[r2SCAN on r2SCAN+rVV10 geometries] bare bixbyite In2O3(111), I atom (bonded to 2 In of the surface) of reacted SiH2I2 (split into H2ISi (on O) and I (on In)), coverage 0.56 per nm² (remark: other products may be lower): Bader charge of I (ground state) = -0.52 e, Bader charge of I (with the core hole, counting its charge) = 0.09 e, adsorbate's gain of Bader electrons with the core hole (which overstates the charge transfer) = 0.36
[r²SCAN] TaN in P-6m2, no. 187, interstitial I diffusion, at rest I takes a site of N and pushes that atom out, at the highest saddle for diffusion within the (001) plane, I next to 4 N and 4 Ta, host N/Ta displaced off the lattice sites: Bader charge of I = -0.12 e, Bader volume of I = 17.0 Å³
[r2SCAN on r2SCAN+rVV10 geometries] bare h-La₂O₃(0001), I atom (bonded to 3 La of the surface) of reacted SiH2I2 (split into H2ISi (on La and O) and I (on La)), 0.83 nm⁻² coverage (remark: other products may be lower; a little less sure, as it converged slowly): Bader charge of I (with the core hole, counting its charge) = 0.04 e, adsorbate's gain of Bader electrons with the core hole (which overstates the charge transfer) = 0.19
[r2SCAN on r2SCAN+rVV10 geometries] bare (100) face of TiN, I atom (bonded to Ti of the surface; one of 4 alike) of intact adsorbed SiI4, 0.86 nm⁻² coverage (remark: partly dissociated, with a bond stretched by over 18%; at best metastable, as a reacted form is lower): Bader charge of I (ground state) = -0.51 e, Bader charge of I (with the core hole, counting its charge) = 0.01 e, adsorbate's gain of Bader electrons with the core hole (which overstates the charge transfer) = 0.71
[r2SCAN on r2SCAN+rVV10 geometries] clean Si-Co-Si trilayer-terminated CoSi₂(111), I atom (bonded to Hf; one of 2 alike) of intact adsorbed HfI4, 0.91 nm⁻² coverage (remark: at best metastable, as a reacted form is lower): Bader charge of I (ground state) = -0.51 e, Bader charge of I (with the core hole, counting its charge) = 0.04 e, adsorbate's gain of Bader electrons with the core hole (which overstates the charge transfer) = 0.72, range of the initial-state I 3d5/2 shifts over the like atoms (highest less lowest) = 0.08 eV